F⁻-induced Si–O bond scission in the SiO2 model cluster Si(OH)3-OSiH3 in water, microsolvated by 3 extra waters, 1 mol/L etchant, associative route by ωB97M-V/SMD//B3LYP-D4 (remark: this method missed its lab check) → gas-phase electronic contribution to ΔG‡ at 25 °C -110.4 kJ mol⁻¹, continuum solvation component of the Gibbs free energy barrier at 25 °C 87.7 kJ mol⁻¹, zero-point vibrational energy (ZPVE) contribution to the Gibbs energy of activation at 25 °C 16.2 kJ mol⁻¹, thermal enthalpy contribution to the Gibbs free energy of activation at 25 °C -6.6 kJ mol⁻¹, −TΔ‡S (25 °C) 70.2 kJ mol⁻¹
aqueous oxidation of the Si-H bond of SiH-H on an edge of a ten-atom cage cut from silicon and capped with H, as on a (100) face (a cluster model of silicon) by H2O2, 1 M etchant, +3 explicit H2O, multi-step oxidation by ωB97M-V/SMD//B3LYP-D4 (remark: this method missed its lab check) → gas-phase electronic contribution to ΔG‡ at 25 °C 58.9 kJ mol⁻¹, continuum solvation component of the Gibbs free energy barrier at 25 °C 30.7 kJ mol⁻¹, zero-point vibrational energy (ZPVE) contribution to the Gibbs energy of activation at 25 °C -4.0 kJ mol⁻¹, thermal enthalpy contribution to the Gibbs free energy of activation at 25 °C 1.7 kJ mol⁻¹, −TΔ‡S (25 °C) 49.9 kJ mol⁻¹
the aqueous cleavage of the In-P bond of In(OH)2(H2O)-PH2 (a cluster model of InP) by water, 3 further explicit waters, in pure water, hydrolysis by ωB97M-V/SMD//B3LYP-D4 (remark: this method missed its lab check; rough, as its top isn't a saddle; the metal has fewer neighbors than in many solids, so may react far more easily than its film; the metal may hold too few waters; ωB97M-V's barriers on metals are below measured ones) → gas-phase electronic contribution to ΔG‡ at 25 °C 183.4 kJ mol⁻¹, continuum solvation component of the Gibbs free energy barrier at 25 °C -52.2 kJ mol⁻¹, zero-point vibrational energy (ZPVE) contribution to the Gibbs energy of activation at 25 °C -20.1 kJ mol⁻¹, thermal enthalpy contribution to the Gibbs free energy of activation at 25 °C 7.1 kJ mol⁻¹, −TΔ‡S (25 °C) -19.6 kJ mol⁻¹
the aqueous cleavage of the Si-O bond of SiF3-OB(OH)2 (a cluster model of borosilicate glass) by acid hydrolysis with H3O⁺, 3 further explicit waters, etchant at 1 mol/L, associative path by ωB97M-V/SMD//B3LYP-D4 (remark: this method missed its lab check; a lower path may exist; probably too high, as the hydronium must stay beside the bond) → gas-phase electronic contribution to ΔG‡ at 25 °C 73.6 kJ mol⁻¹, continuum solvation component of the Gibbs free energy barrier at 25 °C -77.4 kJ mol⁻¹, zero-point vibrational energy (ZPVE) contribution to the Gibbs energy of activation at 25 °C 12.1 kJ mol⁻¹, thermal enthalpy contribution to the Gibbs free energy of activation at 25 °C -3.2 kJ mol⁻¹, −TΔ‡S (25 °C) 60.2 kJ mol⁻¹
the aqueous cleavage of the Si-Cl bond of Si(OSiH3)2(OH)-Cl (a cluster model of SiO2 with leftover Cl) by OH⁻, 3 further explicit waters, etchant at 1 mol/L, direct path with no adduct by ωB97M-V/SMD//B3LYP-D4 (remark: this method missed its lab check) → gas-phase electronic contribution to ΔG‡ at 25 °C 64.5 kJ mol⁻¹, continuum solvation component of the Gibbs free energy barrier at 25 °C -28.9 kJ mol⁻¹, zero-point vibrational energy (ZPVE) contribution to the Gibbs energy of activation at 25 °C 2.8 kJ mol⁻¹, thermal enthalpy contribution to the Gibbs free energy of activation at 25 °C -4.8 kJ mol⁻¹, −TΔ‡S (25 °C) 12.3 kJ mol⁻¹
Si-O bond breaking by OH⁻(aq) in SiO2 modeled as a SiF3-OSi(OH)F2 cluster, microsolvated by 3 extra waters, 1 mol/L etchant, associative route by ωB97M-V/SMD//B3LYP-D4 (remark: this method missed its lab check) → gas-phase electronic contribution to ΔG‡ at 25 °C 113.8 kJ mol⁻¹, continuum solvation component of the Gibbs free energy barrier at 25 °C -49.6 kJ mol⁻¹, zero-point vibrational energy (ZPVE) contribution to the Gibbs energy of activation at 25 °C -9.7 kJ mol⁻¹, thermal enthalpy contribution to the Gibbs free energy of activation at 25 °C -5.4 kJ mol⁻¹, −TΔ‡S (25 °C) 12.5 kJ mol⁻¹
the aqueous cleavage of the Sn-O bond of Sn(OH)3-OSi(OH)3 (a cluster model of a silicate of Sn) by HF with H3O⁺, 3 further explicit waters, etchant at 1 mol/L, its parts already together, a path on which the metal first binds the new group by ωB97M-V/SMD//B3LYP-D4 (remark: this method missed its lab check; the metal has fewer neighbors than in many solids, so may react far more easily than its film; the metal may hold too few waters; ωB97M-V's barriers on metals are below measured ones; forms with a further bridge, which can be much lower, were left out) → gas-phase electronic contribution to ΔG‡ at 25 °C 121.2 kJ mol⁻¹, continuum solvation component of the Gibbs free energy barrier at 25 °C -56.0 kJ mol⁻¹, zero-point vibrational energy (ZPVE) contribution to the Gibbs energy of activation at 25 °C 1.6 kJ mol⁻¹, thermal enthalpy contribution to the Gibbs free energy of activation at 25 °C -4.6 kJ mol⁻¹, −TΔ‡S (25 °C) 9.0 kJ mol⁻¹
Si-Ge bond breaking by HF(aq) in SiGe modeled as a Si(GeH3)3-GeH3 cluster, microsolvated by 3 extra waters, 1 mol/L etchant, associative route by ωB97M-V/SMD//B3LYP-D4 (remark: this method missed its lab check; rough, as its top isn't a saddle; ωB97M-V's barriers for Ge and SiGe are far above those from measured etch rates) → gas-phase electronic contribution to ΔG‡ at 25 °C 132.0 kJ mol⁻¹, continuum solvation component of the Gibbs free energy barrier at 25 °C -60.7 kJ mol⁻¹, zero-point vibrational energy (ZPVE) contribution to the Gibbs energy of activation at 25 °C -0.4 kJ mol⁻¹, thermal enthalpy contribution to the Gibbs free energy of activation at 25 °C 0.3 kJ mol⁻¹, −TΔ‡S (25 °C) 52.0 kJ mol⁻¹
GeH2(OH)-SiH3 + CH3C(O)OOH reaction in water (Ge-Si bond oxidation, cluster model of SiGe), 1 M etchant, +3 explicit H2O, multi-step oxidation by ωB97M-V/SMD//B3LYP-D4 (remark: this method missed its lab check; ωB97M-V's barriers for Ge and SiGe are far above those from measured etch rates) → gas-phase electronic contribution to ΔG‡ at 25 °C 10.6 kJ mol⁻¹, continuum solvation component of the Gibbs free energy barrier at 25 °C 13.1 kJ mol⁻¹, zero-point vibrational energy (ZPVE) contribution to the Gibbs energy of activation at 25 °C 3.0 kJ mol⁻¹, thermal enthalpy contribution to the Gibbs free energy of activation at 25 °C -0.9 kJ mol⁻¹, −TΔ‡S (25 °C) 53.6 kJ mol⁻¹
the aqueous cleavage of the Si-N bond of Si(NH2)3-NHSi(OH)3 (a cluster model of silicon nitride) by H3PO4, 3 further explicit waters, etchant at 1 mol/L, associative path by ωB97M-V/SMD//B3LYP-D4 (remark: this method missed its lab check; probably overstates the barrier, as another protonated group would leave first; ωB97M-V's Si-N barriers are far below those from measured etch rates) → gas-phase electronic contribution to ΔG‡ at 25 °C 62.3 kJ mol⁻¹, continuum solvation component of the Gibbs free energy barrier at 25 °C -6.9 kJ mol⁻¹, zero-point vibrational energy (ZPVE) contribution to the Gibbs energy of activation at 25 °C -5.2 kJ mol⁻¹, thermal enthalpy contribution to the Gibbs free energy of activation at 25 °C -5.1 kJ mol⁻¹, −TΔ‡S (25 °C) 11.2 kJ mol⁻¹
aqueous cleavage of the Si-O bond of Si(CH2NH2)(OH)2-OSiH3 (a cluster model of a low-k film or a silane's monolayer) by water, microsolvated by 3 additional waters, in pure water, associative channel by ωB97M-V/SMD//B3LYP-D4 (remark: this method missed its lab check) → gas-phase electronic contribution to ΔG‡ at 25 °C 8.5 kJ mol⁻¹, continuum solvation component of the Gibbs free energy barrier at 25 °C 39.4 kJ mol⁻¹, zero-point vibrational energy (ZPVE) contribution to the Gibbs energy of activation at 25 °C -2.3 kJ mol⁻¹, thermal enthalpy contribution to the Gibbs free energy of activation at 25 °C -3.3 kJ mol⁻¹, −TΔ‡S (25 °C) 8.9 kJ mol⁻¹
aqueous cleavage of the Si-Si bond of SiH(OH)-SiH2 in the ring SiH(OH)(SiH2)4 (a cluster model of amorphous silicon) by HF, microsolvated by 3 extra waters, 1 mol/L etchant, associative route by ωB97M-V/SMD//B3LYP-D4 (remark: this method missed its lab check) → gas-phase electronic contribution to ΔG‡ at 25 °C 58.3 kJ mol⁻¹, continuum solvation component of the Gibbs free energy barrier at 25 °C -46.5 kJ mol⁻¹, zero-point vibrational energy (ZPVE) contribution to the Gibbs energy of activation at 25 °C 5.2 kJ mol⁻¹, thermal enthalpy contribution to the Gibbs free energy of activation at 25 °C 1.1 kJ mol⁻¹, −TΔ‡S (25 °C) 48.0 kJ mol⁻¹
the aqueous cleavage of the Si-O bond of Si(OSiH3)(OH)2-OSiH3 (a cluster model of SiO2) by acid hydrolysis with H3O⁺, 3 further explicit waters, etchant at 1 mol/L, associative path by ωB97M-V/SMD//B3LYP-D4 (remark: this method missed its lab check; probably too high, as the hydronium must stay beside the bond) → gas-phase electronic contribution to ΔG‡ at 25 °C -17.6 kJ mol⁻¹, continuum solvation component of the Gibbs free energy barrier at 25 °C 32.1 kJ mol⁻¹, zero-point vibrational energy (ZPVE) contribution to the Gibbs energy of activation at 25 °C 8.4 kJ mol⁻¹, thermal enthalpy contribution to the Gibbs free energy of activation at 25 °C -6.1 kJ mol⁻¹, −TΔ‡S (25 °C) 70.0 kJ mol⁻¹
Si-Ge bond breaking by H2F3⁻(aq) in SiGe modeled as a SiH2(GeH3)-GeH3 cluster, microsolvated by 3 extra waters, 1 mol/L etchant, associative route by ωB97M-V/SMD//B3LYP-D4 (remark: this method missed its lab check; ωB97M-V's barriers for Ge and SiGe are far above those from measured etch rates) → gas-phase electronic contribution to ΔG‡ at 25 °C -9.1 kJ mol⁻¹, continuum solvation component of the Gibbs free energy barrier at 25 °C 52.1 kJ mol⁻¹, zero-point vibrational energy (ZPVE) contribution to the Gibbs energy of activation at 25 °C -7.4 kJ mol⁻¹, thermal enthalpy contribution to the Gibbs free energy of activation at 25 °C 0.8 kJ mol⁻¹, −TΔ‡S (25 °C) 52.7 kJ mol⁻¹
water-induced Sn–O bond scission in aqueous Sn(OH)3-OSn(OH)3 (a molecular model of SnO2), no further explicit waters, etchant at 1 mol/L, hydrolysis by ωB97M-V/SMD//B3LYP-D4 (remark: this method missed its lab check; the metal has fewer neighbors than in many solids, so may react far more easily than its film; the metal may hold too few waters; ωB97M-V's barriers on metals are below measured ones; forms with a further bridge, which can be much lower, were left out) → gas-phase electronic contribution to ΔG‡ at 25 °C 24.2 kJ mol⁻¹, continuum solvation component of the Gibbs free energy barrier at 25 °C 6.0 kJ mol⁻¹, zero-point vibrational energy (ZPVE) contribution to the Gibbs energy of activation at 25 °C 1.0 kJ mol⁻¹, thermal enthalpy contribution to the Gibbs free energy of activation at 25 °C -3.8 kJ mol⁻¹, −TΔ‡S (25 °C) 9.0 kJ mol⁻¹
HF-induced Si–Si bond scission in the silicon model cluster Si(OH)3–SiH2OH in the aqueous phase, microsolvated by 3 extra waters, 1 mol/L etchant, associative route by ωB97M-V/SMD//B3LYP-D4 (remark: this method missed its lab check) → gas-phase electronic contribution to ΔG‡ at 25 °C 5.8 kJ mol⁻¹, continuum solvation component of the Gibbs free energy barrier at 25 °C 1.3 kJ mol⁻¹, zero-point vibrational energy (ZPVE) contribution to the Gibbs energy of activation at 25 °C 15.5 kJ mol⁻¹, thermal enthalpy contribution to the Gibbs free energy of activation at 25 °C -4.8 kJ mol⁻¹, −TΔ‡S (25 °C) 61.1 kJ mol⁻¹
aqueous cleavage of the Si-O bond of Si(C3H7)(OH)2-OSiH3 (a cluster model of a low-k film or a silane's monolayer) by acid hydrolysis with H3O⁺, microsolvated by 3 extra waters, 1 mol/L etchant, associative route by ωB97M-V/SMD//B3LYP-D4 (remark: this method missed its lab check; probably too high, as the hydronium must stay beside the bond) → gas-phase electronic contribution to ΔG‡ at 25 °C -22.6 kJ mol⁻¹, continuum solvation component of the Gibbs free energy barrier at 25 °C 47.2 kJ mol⁻¹, zero-point vibrational energy (ZPVE) contribution to the Gibbs energy of activation at 25 °C 5.9 kJ mol⁻¹, thermal enthalpy contribution to the Gibbs free energy of activation at 25 °C -4.8 kJ mol⁻¹, −TΔ‡S (25 °C) 63.6 kJ mol⁻¹
aqueous cleavage of the B-O bond of B(OH)2-OPO(OH)2 (a cluster model of borophosphosilicate glass) by acid hydrolysis with H3O⁺, microsolvated by 3 extra waters, 1 mol/L etchant, associative route by ωB97M-V/SMD//B3LYP-D4 (remark: this method missed its lab check; probably too high, as the hydronium must stay beside the bond) → gas-phase electronic contribution to ΔG‡ at 25 °C -50.5 kJ mol⁻¹, continuum solvation component of the Gibbs free energy barrier at 25 °C 20.1 kJ mol⁻¹, zero-point vibrational energy (ZPVE) contribution to the Gibbs energy of activation at 25 °C 11.7 kJ mol⁻¹, thermal enthalpy contribution to the Gibbs free energy of activation at 25 °C -7.9 kJ mol⁻¹, −TΔ‡S (25 °C) 71.3 kJ mol⁻¹
wet-etch step in which aqueous HF cleaves the Ge-Ge bond of the GeH(SiH3)2-GeH3 cluster representing SiGe, microsolvated by 3 additional H2O, c(etchant) = 1 mol/L, direct path without an adduct by ωB97M-V/SMD//B3LYP-D4 (remark: this method missed its lab check; ωB97M-V's barriers for Ge and SiGe are far above those from measured etch rates) → gas-phase electronic contribution to ΔG‡ at 25 °C 151.7 kJ mol⁻¹, continuum solvation component of the Gibbs free energy barrier at 25 °C -23.1 kJ mol⁻¹, zero-point vibrational energy (ZPVE) contribution to the Gibbs energy of activation at 25 °C -7.6 kJ mol⁻¹, thermal enthalpy contribution to the Gibbs free energy of activation at 25 °C 2.2 kJ mol⁻¹, −TΔ‡S (25 °C) 47.1 kJ mol⁻¹
the aqueous cleavage of the Si-Cl bond of Si(OSiH3)(OH)2-Cl (a cluster model of SiO2 with leftover Cl) by HF2⁻, 3 further explicit waters, etchant at 1 mol/L, associative path by ωB97M-V/SMD//B3LYP-D4 (remark: this method missed its lab check) → gas-phase electronic contribution to ΔG‡ at 25 °C -108.3 kJ mol⁻¹, continuum solvation component of the Gibbs free energy barrier at 25 °C 67.8 kJ mol⁻¹, zero-point vibrational energy (ZPVE) contribution to the Gibbs energy of activation at 25 °C 10.9 kJ mol⁻¹, thermal enthalpy contribution to the Gibbs free energy of activation at 25 °C -0.5 kJ mol⁻¹, −TΔ‡S (25 °C) 55.6 kJ mol⁻¹
the aqueous cleavage of the Zr-O bond of Zr(OH)3-OZr(OH)3 (a cluster model of ZrO2) by water (helped by NH3), 3 further explicit waters, etchant at 1 mol/L, hydrolysis by ωB97M-V/SMD//B3LYP-D4 (remark: this method missed its lab check; rough, as its top isn't a saddle; the metal has fewer neighbors than in many solids, so may react far more easily than its film; the metal may hold too few waters; ωB97M-V's barriers on metals are below measured ones; forms with a further bridge, which can be much lower, were left out) → gas-phase electronic contribution to ΔG‡ at 25 °C 49.5 kJ mol⁻¹, continuum solvation component of the Gibbs free energy barrier at 25 °C -6.4 kJ mol⁻¹, zero-point vibrational energy (ZPVE) contribution to the Gibbs energy of activation at 25 °C 3.2 kJ mol⁻¹, thermal enthalpy contribution to the Gibbs free energy of activation at 25 °C -3.2 kJ mol⁻¹, −TΔ‡S (25 °C) 6.1 kJ mol⁻¹
NH3-assisted oxidation by H2O2 in water of the Si-Ge bond in a Si(GeH3)(OH)2-GeH3 cluster representing SiGe, stepwise oxidation by 1 molar preassociated etchant with 3 added explicit waters by ωB97M-V/SMD//B3LYP-D4 (remark: this method missed its lab check; ωB97M-V's barriers for Ge and SiGe are far above those from measured etch rates) → gas-phase electronic contribution to ΔG‡ at 25 °C -2.5 kJ mol⁻¹, continuum solvation component of the Gibbs free energy barrier at 25 °C -26.0 kJ mol⁻¹, zero-point vibrational energy (ZPVE) contribution to the Gibbs energy of activation at 25 °C 11.1 kJ mol⁻¹, thermal enthalpy contribution to the Gibbs free energy of activation at 25 °C -2.4 kJ mol⁻¹, −TΔ‡S (25 °C) 62.6 kJ mol⁻¹
aqueous cleavage of the Si-O bond of Si(CH3)3-OSiH3 (a cluster model of a low-k organosilicate) by water (helped by F⁻), microsolvated by 3 additional H2O, c(etchant) = 1 mol/L, direct path without an adduct by ωB97M-V/SMD//B3LYP-D4 (remark: this method missed its lab check) → gas-phase electronic contribution to ΔG‡ at 25 °C 6.9 kJ mol⁻¹, continuum solvation component of the Gibbs free energy barrier at 25 °C 46.5 kJ mol⁻¹, zero-point vibrational energy (ZPVE) contribution to the Gibbs energy of activation at 25 °C 4.4 kJ mol⁻¹, thermal enthalpy contribution to the Gibbs free energy of activation at 25 °C -2.1 kJ mol⁻¹, −TΔ‡S (25 °C) 58.4 kJ mol⁻¹
Si–Si bond-breaking reaction in H2O solution between the HF2⁻ anion and a corner Si(OH)-Si unit of the H-saturated Si10 cage representing a silicon (111) facet, microsolvated by 3 extra waters, 1 mol/L etchant, associative route by ωB97M-V/SMD//B3LYP-D4 (remark: this method missed its lab check) → gas-phase electronic contribution to ΔG‡ at 25 °C -71.6 kJ mol⁻¹, continuum solvation component of the Gibbs free energy barrier at 25 °C 89.3 kJ mol⁻¹, zero-point vibrational energy (ZPVE) contribution to the Gibbs energy of activation at 25 °C -2.4 kJ mol⁻¹, thermal enthalpy contribution to the Gibbs free energy of activation at 25 °C -1.7 kJ mol⁻¹, −TΔ‡S (25 °C) 60.1 kJ mol⁻¹
reaction in which H2O2 oxidizes the Si-Si bond of the silicon model cluster SiH2(OH)-SiH3 in water, 1 M etchant, +3 explicit H2O, multi-step oxidation by ωB97M-V/SMD//B3LYP-D4 (remark: this method missed its lab check) → gas-phase electronic contribution to ΔG‡ at 25 °C -26.4 kJ mol⁻¹, continuum solvation component of the Gibbs free energy barrier at 25 °C 64.9 kJ mol⁻¹, zero-point vibrational energy (ZPVE) contribution to the Gibbs energy of activation at 25 °C 1.8 kJ mol⁻¹, thermal enthalpy contribution to the Gibbs free energy of activation at 25 °C -1.2 kJ mol⁻¹, −TΔ‡S (25 °C) 50.9 kJ mol⁻¹
Ta-O bond breaking by H2PO4⁻(aq) in Ta2O5 modeled as a TaO(OH)2-OTaO(OH)2 cluster, 3 extra explicit H2O, [etchant] = 1 M, incoming ligand coordinates to the metal first by ωB97M-V/SMD//B3LYP-D4 (remark: this method missed its lab check; rough, as its top isn't a saddle; the metal has fewer neighbors than in many solids, so may react far more easily than its film; the metal may hold too few waters; ωB97M-V's barriers on metals are below measured ones; forms with a further bridge, which can be much lower, were left out) → gas-phase electronic contribution to ΔG‡ at 25 °C 39.4 kJ mol⁻¹, continuum solvation component of the Gibbs free energy barrier at 25 °C 7.6 kJ mol⁻¹, zero-point vibrational energy (ZPVE) contribution to the Gibbs energy of activation at 25 °C 6.8 kJ mol⁻¹, thermal enthalpy contribution to the Gibbs free energy of activation at 25 °C -3.2 kJ mol⁻¹, −TΔ‡S (25 °C) 6.1 kJ mol⁻¹
aqueous cleavage of the Hf-N bond of Hf(NH2)3-NHHf(NH2)3 (a cluster model of a nitrogen-rich nitride of Hf) by acid hydrolysis with H3O⁺, 1 M etchant, +3 explicit H2O, hydrolytic cleavage by ωB97M-V/SMD//B3LYP-D4 (remark: this method missed its lab check; the metal has fewer neighbors than in many solids, so may react far more easily than its film; the metal may hold too few waters; ωB97M-V's barriers on metals are below measured ones; forms with a further bridge, which can be much lower, were left out) → gas-phase electronic contribution to ΔG‡ at 25 °C 90.1 kJ mol⁻¹, continuum solvation component of the Gibbs free energy barrier at 25 °C -32.1 kJ mol⁻¹, zero-point vibrational energy (ZPVE) contribution to the Gibbs energy of activation at 25 °C -14.4 kJ mol⁻¹, thermal enthalpy contribution to the Gibbs free energy of activation at 25 °C 3.6 kJ mol⁻¹, −TΔ‡S (25 °C) -11.2 kJ mol⁻¹
cleavage of the Si–N bond of the silicon nitride cluster model Si(OH)3-NHSiH3 by NH3 in aqueous solution, microsolvated by 3 extra waters, 1 mol/L etchant, associative route by ωB97M-V/SMD//B3LYP-D4 (remark: this method missed its lab check; ωB97M-V's Si-N barriers are far below those from measured etch rates) → gas-phase electronic contribution to ΔG‡ at 25 °C -13.7 kJ mol⁻¹, continuum solvation component of the Gibbs free energy barrier at 25 °C 18.2 kJ mol⁻¹, zero-point vibrational energy (ZPVE) contribution to the Gibbs energy of activation at 25 °C 16.9 kJ mol⁻¹, thermal enthalpy contribution to the Gibbs free energy of activation at 25 °C -4.5 kJ mol⁻¹, −TΔ‡S (25 °C) 63.9 kJ mol⁻¹
Mo-O bond breaking by H3PO4(aq) in MoO3 modeled as a MoO2(OH)-OMoO2OH cluster, 3 extra explicit H2O, [etchant] = 1 M, incoming ligand coordinates to the metal first by ωB97M-V/SMD//B3LYP-D4 (remark: this method missed its lab check; the metal has fewer neighbors than in many solids, so may react far more easily than its film; the metal may hold too few waters; ωB97M-V's barriers on metals are below measured ones; forms with a further bridge, which can be much lower, were left out) → gas-phase electronic contribution to ΔG‡ at 25 °C -165.8 kJ mol⁻¹, continuum solvation component of the Gibbs free energy barrier at 25 °C 127.3 kJ mol⁻¹, zero-point vibrational energy (ZPVE) contribution to the Gibbs energy of activation at 25 °C 5.5 kJ mol⁻¹, thermal enthalpy contribution to the Gibbs free energy of activation at 25 °C -4.0 kJ mol⁻¹, −TΔ‡S (25 °C) 66.2 kJ mol⁻¹
water-induced Ge–Si bond scission in aqueous GeH(OH)2-SiH3 (a molecular model of SiGe), direct mechanism in pure water, no adduct, 3 extra explicit H2O by ωB97M-V/SMD//B3LYP-D4 (remark: this method missed its lab check; ωB97M-V's barriers for Ge and SiGe are far above those from measured etch rates) → gas-phase electronic contribution to ΔG‡ at 25 °C 147.3 kJ mol⁻¹, continuum solvation component of the Gibbs free energy barrier at 25 °C -31.0 kJ mol⁻¹, zero-point vibrational energy (ZPVE) contribution to the Gibbs energy of activation at 25 °C 2.9 kJ mol⁻¹, thermal enthalpy contribution to the Gibbs free energy of activation at 25 °C -3.5 kJ mol⁻¹, −TΔ‡S (25 °C) 49.5 kJ mol⁻¹
the aqueous cleavage of the Si-N bond of Si(OH)3-NHSiH3 (a cluster model of silicon nitride) by F⁻, no further explicit waters, etchant at 1 mol/L, associative path by ωB97M-V/SMD//B3LYP-D4 (remark: this method missed its lab check; with so few waters the separated reactants lie too high, so the etchant seems too reactive; ωB97M-V's Si-N barriers are far below those from measured etch rates) → gas-phase electronic contribution to ΔG‡ at 25 °C 54.2 kJ mol⁻¹, continuum solvation component of the Gibbs free energy barrier at 25 °C 37.3 kJ mol⁻¹, zero-point vibrational energy (ZPVE) contribution to the Gibbs energy of activation at 25 °C -9.5 kJ mol⁻¹, thermal enthalpy contribution to the Gibbs free energy of activation at 25 °C 0.1 kJ mol⁻¹, −TΔ‡S (25 °C) -2.3 kJ mol⁻¹
aqueous cleavage of the Si-O bond of Si(OH)-O at a corner of the cage Si4O6, whose other corners bear H (a cluster model of SiO2) by F⁻, microsolvated by 3 extra waters, 1 mol/L etchant, associative route by ωB97M-V/SMD//B3LYP-D4 (remark: this method missed its lab check) → gas-phase electronic contribution to ΔG‡ at 25 °C -117.5 kJ mol⁻¹, continuum solvation component of the Gibbs free energy barrier at 25 °C 75.8 kJ mol⁻¹, zero-point vibrational energy (ZPVE) contribution to the Gibbs energy of activation at 25 °C 12.2 kJ mol⁻¹, thermal enthalpy contribution to the Gibbs free energy of activation at 25 °C -3.0 kJ mol⁻¹, −TΔ‡S (25 °C) 63.8 kJ mol⁻¹